{"compound": "2H-YCuO2", "space_group": "P63/mmc", "system": "(11-20) face, film thickness 8.8 Å", "method": "vdW-DF3-opt1", "remark": "doubtful: it includes the strain energy of another functional's geometry", "γ_surf [J m⁻²]": 1.2}
{"compound": "Ga1 In1 La2", "space_group": "P4/mmm", "system": "(1 1 0) face, film thickness 8.0 Å", "method": "DFT-r2SCAN", "γ_surf [J m⁻²]": 0.9}